DFT results

## cubic BP, Bi substituting for P (Bi<sub>P</sub>), under the most favourable growth conditions for the dopant, Δμ_Bi = 0 eV and Δμ_P = -0.7 eV relative to the elemental phases
r²SCAN with HSE06 band edges results
remark: not converged with the cell's size; the defect may not keep this charge in a larger cell; not checked against measurements
defect formation energy ΔH<sub>D</sub>,q (q = +2, E<sub>F</sub> = E<sub>V</sub>): 4.15 eV
defect formation energy ΔH<sub>D</sub>,q (q = +1, E<sub>F</sub> = E<sub>V</sub>): 3.63 eV

## zircon-type HfSiO<sub>4</sub>, vanadium substituting for Hf, under the most favourable growth conditions for the dopant, Δμ_V = -4.04 eV and Δμ_Hf = -7.79 eV relative to the elemental phases
r²SCAN with HSE06 band edges results
remark: not checked against measurements
defect formation energy ΔH<sub>D</sub>,q (q = +1, E<sub>F</sub> = E<sub>V</sub>): 0.11 eV
defect formation energy ΔH<sub>D</sub>,q (q = 0, E<sub>F</sub> = E<sub>V</sub>): 1.89 eV
defect formation energy ΔH<sub>D</sub>,q (q = -1, E<sub>F</sub> = E<sub>V</sub>): 4.81 eV
defect formation energy ΔH<sub>D</sub>,q (q = -2, E<sub>F</sub> = E<sub>V</sub>): 9.96 eV
defect formation energy at mid-gap: 1.19 eV

## monoclinic ordered Sc<sub>0.125</sub>Al<sub>0.875</sub>N (Cm), Ag substituting for Al (Ag<sub>Al</sub>), ordered alloy, Wyckoff position 2a, neighbors: 4 N, mean distance 1.91 Å, optimal growth conditions for incorporation on this site, element-referenced chemical potentials Ag: 0 eV, Al: -2.23 eV
r²SCAN with HSE06 band edges results
remark: the host itself is unstable; the chemical potentials are unsure; the defect may not keep this charge in a larger cell; an unsure finite-size correction; not checked against measurements
defect formation energy ΔH<sub>D</sub>,q (q = +3, E<sub>F</sub> = E<sub>V</sub>): 4.50 eV

## alpha-Al<sub>2</sub>O<sub>3</sub> (R-3c), C substituting for O (C<sub>O</sub>), under the most favourable growth conditions for the dopant, Δμ_C = 0 eV and Δμ_O = -5.24 eV relative to the elemental phases
r²SCAN with HSE06 band edges results
remark: an unsure finite-size correction; not checked against measurements
defect formation energy ΔH<sub>D</sub>,q (q = +6, E<sub>F</sub> = E<sub>V</sub>): -7.12 eV
defect formation energy ΔH<sub>D</sub>,q (q = +5, E<sub>F</sub> = E<sub>V</sub>): -7.06 eV

## cubic ordered Ga<sub>0.75</sub>Al<sub>0.25</sub>P (P-43m), Br substituting for P (Br<sub>P</sub>), ordered alloy, under the most favorable growth conditions for the defect, Δμ_Br = -1.52 eV and Δμ_P = -1.05 eV relative to the elemental phases
r²SCAN with HSE06 band edges results
remark: not checked against measurements
defect formation energy ΔH<sub>D</sub>,q (q = +2, E<sub>F</sub> = E<sub>V</sub>): -0.20 eV
defect formation energy ΔH<sub>D</sub>,q (q = +1, E<sub>F</sub> = E<sub>V</sub>): 1.58 eV
defect formation energy ΔH<sub>D</sub>,q (q = 0, E<sub>F</sub> = E<sub>V</sub>): 3.59 eV
defect formation energy at mid-gap: 2.08 eV

## cubic ordered Ga<sub>0.875</sub>Al<sub>0.125</sub>As (F-43m), Ru interstitial defect (Ru<sub>i</sub>), ordered phase of the alloy, optimal growth conditions for incorporation, Ru chemical potential -0.6 eV relative to its elemental reference
r²SCAN with HSE06 band edges results
remark: a lower state may be missing; not checked against measurements
defect formation energy ΔH<sub>D</sub>,q (q = +2, E<sub>F</sub> = E<sub>V</sub>): 2.43 eV
defect formation energy ΔH<sub>D</sub>,q (q = +1, E<sub>F</sub> = E<sub>V</sub>): 2.71 eV
defect formation energy ΔH<sub>D</sub>,q (q = 0, E<sub>F</sub> = E<sub>V</sub>): 3.32 eV
defect formation energy ΔH<sub>D</sub>,q (q = -1, E<sub>F</sub> = E<sub>V</sub>): 5.22 eV
defect formation energy ΔH<sub>D</sub>,q (q = -2, E<sub>F</sub> = E<sub>V</sub>): 6.72 eV
defect formation energy at mid-gap: 3.32 eV

## zinc-blende ZnS (F-43m), Re substituting for Zn (Re<sub>Zn</sub>), at chemical potentials of 0 eV (Re) and 0 eV (Zn) with respect to the elemental reference phases
r²SCAN with HSE06 band edges results
remark: the defect may not keep this charge in a larger cell; an unsure finite-size correction; not checked against measurements
defect formation energy ΔH<sub>D</sub>,q (q = +4, E<sub>F</sub> = E<sub>V</sub>): 2.28 eV

## monoclinic Al<sub>7</sub>BN<sub>8</sub> (Cm), Au interstitial defect (Au<sub>i</sub>), ordered phase of the alloy, optimal growth conditions for incorporation, Au chemical potential 0 eV relative to its elemental reference
r²SCAN with HSE06 band edges results
remark: a lower state may be missing; not checked against measurements
defect formation energy ΔH<sub>D</sub>,q (q = +2, E<sub>F</sub> = E<sub>V</sub>): 1.90 eV
defect formation energy ΔH<sub>D</sub>,q (q = +1, E<sub>F</sub> = E<sub>V</sub>): 2.14 eV
defect formation energy ΔH<sub>D</sub>,q (q = 0, E<sub>F</sub> = E<sub>V</sub>): 6.09 eV
defect formation energy ΔH<sub>D</sub>,q (q = -1, E<sub>F</sub> = E<sub>V</sub>): 9.68 eV
defect formation energy ΔH<sub>D</sub>,q (q = -2, E<sub>F</sub> = E<sub>V</sub>): 14.27 eV
defect formation energy ΔH<sub>D</sub>,q (q = -3, E<sub>F</sub> = E<sub>V</sub>): 18.95 eV

## GaAlSb2 (P-4m2), P on Sb's site, an ordered alloy, in the growth that favours it most, with chemical potentials relative to the elements of -0.98 eV for P and 0 eV for Sb
r²SCAN+rVV10 with HSE06 band edges results
remark: not checked against measurements
defect formation energy ΔH<sub>D</sub>,q (q = 0, E<sub>F</sub> = E<sub>V</sub>): 0.58 eV
defect formation energy at mid-gap: 0.58 eV

## cubic ordered Mg<sub>0.25</sub>Zn<sub>0.75</sub>Se (P-43m), Fe interstitial defect (Fe<sub>i</sub>), ordered phase of the alloy, optimal growth conditions for incorporation, Fe chemical potential 0 eV relative to its elemental reference
r²SCAN with HSE06 band edges results
remark: a lower state may be missing; an unsure finite-size correction; not checked against measurements
defect formation energy ΔH<sub>D</sub>,q (q = +3, E<sub>F</sub> = E<sub>V</sub>): -0.43 eV

## rhombohedral Bi2Se3 (R-3m), interstitial Cu, in the growth that favours it most, with chemical potentials relative to the elements of 0 eV for Cu
r²SCAN+rVV10 with HSE06 band edges + a hydrogenic model with r²SCAN's band mass results
remark: a lower state may be missing; not checked against measurements
defect formation energy ΔH<sub>D</sub>,q (q = 0, E<sub>F</sub> = E<sub>V</sub>): 0.59 eV

## zircon-type ZrSiO<sub>4</sub>, Na substituting for Zr (Na<sub>Zr</sub>), under the most favourable growth conditions for the dopant, Δμ_Na = -2.66 eV and Δμ_Zr = -9.25 eV relative to the elemental phases
r²SCAN with HSE06 band edges + a polaron self-interaction correction results
remark: not checked against measurements
defect formation energy ΔH<sub>D</sub>,q (q = -2, E<sub>F</sub> = E<sub>V</sub>): 9.59 eV